Computed values

When Y6As2PTe3 (P-1) is calculated with MS-B86bl, the average DOS within approximately ±0.4 eV of the Fermi level is 0.340 states/eV per atom. When Ni incorporated on the Ga sublattice (NiGa) in hexagonal GaP (substitution level 1/18) is calculated with SCAN+rVV10 (remark: doubtful: the moment doesn't fit the electron count, so bands are partly filled on this k-mesh), the M$_{tot}$ per cell is 2.237 Bohr magnetons and the max. atomic spin moment m$_s$ is 1.121 Bohr magnetons. When a (10$\bar{1}$0)-oriented surface of Hf$_3$PtAl$_3$Ge$_2$ (P$\bar{6}$2m) (11.7 Å thick film) is calculated with PBEsol, the E$_{surf}$ is 1.48 J/m2. We ran PBEsol on a (100)-oriented surface of GdCrO$_3$ (Pnma) (11.0 Å thick film) (remark: not the ground state) and found that its conduction band minimum below the vacuum level is 3.45 eV. We ran PET-MAD-S 1.6+D3(BJ) (machine-learned potential) on BiSb$_5$SeTe$_8$ (Cm) and found that its lowest Γ-point phonon frequency excluding acoustic modes (imaginary reported as negative) is 36.17 cm⁻¹. When a (010)-oriented surface of Ru$_3$CuAl$_6$ (Amm2) (6.5 Å thick film) is calculated with r²SCAN, the average DOS within approximately ±0.2 eV of the Fermi level is 0.410 states/eV per atom. When a (110)-oriented surface of MnPt$_2$Al (P4/mmm) (8.0 Å thick film) is calculated with PBEsol (remark: not the ground state), the spin polarization near the Fermi level is -20.81 % and the max. atomic spin moment m$_s$ is 4.167 Bohr magnetons. We ran PBEsol on Fr$_2$PtH$_2$ (I4/mmm) and found that its lowest Γ-point phonon frequency excluding acoustic modes (imaginary reported as negative) is 20.87 cm⁻¹. When a sheet of rhombohedral CrCl3 (R-3) (2 layers) is calculated with vdW-DF-cx, the VBM depth below vacuum is 6.60 eV. When a (010)-oriented surface of Cs$_4$RuO$_4$ (C2/m) (13.2 Å thick film) is calculated with HISS, the computed band gap E$_g$ is 2.44 eV. We ran BEEF-vdW on a (110)-oriented surface of Zr$_2$CrZn (P4/mmm) (6.9 Å thick film) and found that its computed band gap E$_g$ is 0.00 eV. When a (11$\bar{2}$0)-oriented surface of CoNi$_5$ (P$\bar{6}$m2) (3.7 Å thick film) is calculated with HSE06 (remark: doubtful: the run may have ended in a false, metastable or unconverged electronic or spin state), the WF is 4.26 eV. When a (010)-oriented surface of TiCu$_2$ (Cmcm) (9.0 Å thick film) is calculated with HSE06, the computed band gap E$_g$ is 0.00 eV. We ran LDA on Ge incorporated on the N sublattice (GeN) in CaMg$_2$N$_2$ (P$\bar{3}$m1) (substitution level 1/18) and found that its M$_{tot}$ per cell is 0.918 Bohr magnetons and its max. atomic spin moment m$_s$ is 0.357 Bohr magnetons. When Zr substituting for Sc in a sheet of ScOBr (1 in 8) is calculated with r²SCAN, the M$_{tot}$ per cell is 1 Bohr magnetons and the max. atomic spin moment m$_s$ is 0.372 Bohr magnetons. We ran r²SCAN on F incorporated on the Cl sublattice (FCl) (2-fold site) in RbCl$_3$ (R$\bar{3}$m) (with 4.17% fluorine) and found that its computed largest E$_g$ near the Fermi energy is 1.910 eV and its computed occupied-unoccupied gap is 1.910 eV. We ran MACE-MPA-0 (machine-learned potential) on LaY$_2$In (I$\bar{4}$m2) and found that its lowest Γ-point phonon frequency excluding acoustic modes (imaginary reported as negative) is 60.25 cm⁻¹. We ran HSE06 on Sb incorporated on the Bi sublattice (SbBi) in CaCuBi (P4/nmm) (substitution level 1/8) and found that its average DOS within approximately ±0.4 eV of the Fermi level is 0.066 states/eV per atom. When a (010)-oriented surface of ordered LaGa$_{0.5}$Al$_{2.5}$ (Amm2) (9.9 Å thick film) is calculated with rev-vdW-DF2 (remark: doubtful: it includes the strain energy of another functional's geometry), the E$_{surf}$ is 1.33 J/m2. When MgCd$_4$S$_3$Te$_2$ (I$\bar{4}$m2) is calculated with HSE12s, the computed band gap E$_g$ is 1.77 eV. When W incorporated on the Nb sublattice (WNb) in Zr$_3$NbCu$_2$ (P4/mmm) (substitution level 1/4) is calculated with HSE06, the average DOS within approximately ±0.4 eV of the Fermi level is 0.918 states/eV per atom. We ran LDA on a (010)-oriented surface of Hf$_2$PtAu (P2$_1$/m) (8.7 Å thick film) and found that its average DOS within approximately ±0.2 eV of the Fermi level is 0.815 states/eV per atom. When a neutral Fr vacancy (VFr) (12-fold site) in Fr$_3$IrF$_6$ (Fm$\bar{3}$m) (relative to the pure elements, supercell of 40 atoms) is calculated with LDA (remark: doubtful: it includes the strain energy of another functional's geometry), the ΔE$_f$ is 2.59 eV. When a neutral As-on-P antisite in Al2PAs (P-4m2) (32-atom cell) is calculated with r²SCAN, the average outward breathing displacement of the defect's nearest neighbours is 0.061 angstrom and the maximum displacement of a host atom from its unrelaxed position is 0.061 angstrom.